Calculated properties

FrYSe2 (francium yttrium selenide) (R-3m) by r2SCAN+SOC => calculated Eg 2.09 eV